Computed values

compound; symmetry; case; theory; remark; E_form [eV]
Ni3Pt3Mo; P63/m; neutral vacant nickel site, relative to the pure elements, supercell of 28 atoms; r2SCAN meta-GGA; -; 1.20
Sc4O5; I4/m; neutral O vacancy (5-fold site), 36-atom cell, Sc-rich; r2SCAN+D3(BJ)-ATM; doubtful: it includes the strain energy of another functional's geometry; 0.69
Sn3PtRh2La3; P31m; neutral vacant tin site, relative to the pure elements, supercell of 27 atoms; WC; doubtful: it includes the strain energy of another functional's geometry; 2.64
Zr4InN3; P63/mmc; neutral In interstitial, 48-atom cell, from the pure elements; PET-MAD-S 1.6 (machine-learned potential); -; 3.14
Pd2SrGeP; I4mm; neutral antisite phosphorus on the palladium sublattice, relative to the pure elements, supercell of 25 atoms; HSE06 hybrid DFT; doubtful: it includes the strain energy of another functional's geometry; 1.93
MgLa2Si2; P4/mbm; neutral Mg vacancy, 30-atom cell, from the pure elements; LAK; doubtful: it includes the strain energy of another functional's geometry; 1.60
AlCuAg2Se4; I-4; neutral oxygen interstitial, relative to the pure elements, supercell of 32 atoms; r2SCAN+D3(BJ)-ATM; doubtful: it includes the strain energy of another functional's geometry; -1.14
ZnMgRb2F6; P4/mmm; neutral vacant rubidium site, relative to the pure elements, supercell of 30 atoms; r2SCAN meta-GGA; -; 6.89
Al2In4N5As; Cm; neutral vacant indium site (site 1 of 4), relative to the pure elements, supercell of 36 atoms; MACE-MPA-0 (machine-learned potential); -; 1.96
Zr3PdZn2; P4/mmm; neutral Zn vacancy, 24-atom cell, from the pure elements; r2SCAN meta-GGA; -; 1.66
In4Ga3As7; P1; neutral In vacancy (site 3 of 4), 28-atom cell, from the pure elements; MACE-MPA-0 (machine-learned potential); -; 1.96
ZnHg4SeTe4; I-4; neutral tellurium self-interstitial, relative to the pure elements, supercell of 30 atoms; PET-OMAD-S+D3(BJ) (machine-learned potential); -; 1.35
GaIr2Ti; I4/mmm; neutral antisite iridium on the gallium sublattice, relative to the pure elements, supercell of 32 atoms; r2SCAN+SOC; doubtful: it includes the strain energy of another functional's geometry; 1.31
CdZn5SSe5; Cm; neutral Zn interstitial, 36-atom cell, from the pure elements; r2SCAN+rVV10; doubtful: it includes the strain energy of another functional's geometry; 2.43
double perovskite ReCoBa2O6; -; neutral antisite cobalt on the rhenium sublattice, relative to the pure elements, supercell of 40 atoms; WC; "not the ground state; doubtful: it includes the strain energy of another functional's geometry"; 3.43
PbNaCsF6; P312; neutral fluorine self-interstitial, relative to the pure elements, supercell of 27 atoms; DFT (PBEsol); -; 0.53